1. Ga2AlSb3 in P3m1: DFT (r2SCAN) (remark: without LO-TO splitting) highest zone-center phonon 329 cm⁻¹
2. RhPt2Sn in P4/mmm: DFT (PBEsol) (remark: without LO-TO splitting) highest zone-center phonon 203 cm⁻¹
3. TiRuCoGa in F-43m: HISS (remark: without LO-TO splitting) highest zone-center phonon 287 cm⁻¹
4. ordered Bi2S2.5Te0.5 in C2/m: PET-OMAD-S (machine-learned potential) (remark: without LO-TO splitting) highest zone-center phonon 272 cm⁻¹